Simulation summary

With r2SCAN+SOC, we obtain for the neutral La vacancy (VLa) in Al3PtLa2 (R-3m) (24-atom supercell, elemental reference states) an E_f of 2.41 eV.
Calculations on the neutral Ru vacancy (VRu) in Ru3Ta (P6_3/mmc) (Ru-rich limit, 24-atom supercell) with optB88-vdW (remark: doubtful: it includes the strain energy of another functional's geometry) yield an E_f of 1.90 eV.
Calculations on the neutral Ti vacancy (VTi) in InTi3 (Pm-3n) (In-rich limit, 32-atom supercell) with r2SCAN+SOC yield an E_f of 1.82 eV.
Calculations on a neutral Zr vacancy (3-fold site) in Zr4GaC3 (P63/mmc) (48-atom cell, from the pure elements) with DFT (PBEsol) yield an E_f of 5.75 eV.
With DFT (PBEsol), we obtain for the neutral Sc vacancy (VSc) (next to 5 Hf, 2 Sc and 5 Zr) in Zr4Hf4Sc3 (P-1) (44-atom supercell, elemental reference states) an E_f of 2.07 eV.
With DFT (LDA), we obtain for the neutral N vacancy (VN) (next to 1 In and 5 Sc) in InSc4YN6 (Pm) (24-atom supercell, elemental reference states) (remark: doubtful: it includes the strain energy of another functional's geometry) an E_f of 3.19 eV.
Calculations on neutral Zn on the Pd site (ZnPd) in Zn8Pd4Y (C2/m) (26-atom supercell, elemental reference states) with hybrid DFT (HSE06) (remark: doubtful: it includes the strain energy of another functional's geometry) yield an E_f of 1.12 eV.
With DFT (r2SCAN), we obtain for the neutral La vacancy (VLa) (next to 8 Cu and 4 Pd) in Cu3PdLa2 (Fmmm) (36-atom supercell, elemental reference states) an E_f of 3.77 eV.
Calculations on the neutral Mg vacancy (VMg) in Sc3MgN (Pm-3m) (35-atom supercell, elemental reference states) with MACE-MPA-0 (machine-learned potential) yield an E_f of 2.05 eV.
Calculations on the neutral P vacancy (VP) (site 4 of 7) in Al6BP7 (R3m) (56-atom supercell, elemental reference states) with SCAN+rVV10 (remark: doubtful: it includes the strain energy of another functional's geometry) yield an E_f of 4.46 eV.
With DFT (PBEsol), we obtain for the neutral Al vacancy (VAl) (next to 6 Al, 4 Co and 4 Ru) in Al6NiCo3Ru2 (Pmmm) (24-atom supercell, elemental reference states) an E_f of 4.27 eV.
Calculations on the neutral Te vacancy (VTe) in NbZrSe2Te2 (P2/m) (24-atom supercell, elemental reference states) with SevenNet-0 (machine-learned potential) (remark: doubtful: it includes the strain energy of another functional's geometry) yield an E_f of 1.89 eV.
Calculations on the neutral Zr vacancy (VZr) (site 2 of 3) in CrZr6N7 (R-3m) (42-atom supercell, elemental reference states) with DFT (PBEsol) (remark: doubtful: it relaxed to a cell whose proportions differ from the given one's by over 8%) yield an E_f of 3.51 eV.
With DFT (r2SCAN), we obtain for a neutral Sn vacancy in Cu4SnSb (F-43m) (24-atom cell, from the pure elements) an E_f of -0.74 eV.
Calculations on the neutral Zn vacancy (VZn) (site 3 of 8) in ordered ZnS0.625Se0.125Te0.25 (P3m1) (48-atom supercell, elemental reference states) with mBEEF (remark: doubtful: it includes the strain energy of another functional's geometry) yield an E_f of 3.17 eV.
With hybrid DFT (HSE06), we obtain for a neutral C vacancy (next to 6 Nb) in TiNbCSn (P-3m1) (32-atom cell, from the pure elements) (remark: doubtful: it includes the strain energy of another functional's geometry) an E_f of 2.22 eV.